First-principles data

crystal, space group, system, theory, result
Ti₂BAs, "Cmcm, #63", in the Zr₂BAs lattice, HSE06, N(E) within ~0.2 eV of EF 0.368 states/eV per atom
Sc2FeZn4Ge2, I4/mmm, spins alternating (110) planes, PBEsol, net spin moment 0.0 μB per atom
Ni2Fe2Co3, R3m, -, r2SCAN, N(E) within ~0.2 eV of EF 0.828 states/eV per atom; spin polarization near the Fermi level -67.89 %; highest spin moment of any atom 2.880 μB
CI₃F, "Pnma, #62", under 4.5 GPa pressure, r2SCAN+rVV10, calculated direct band gap 1.818 eV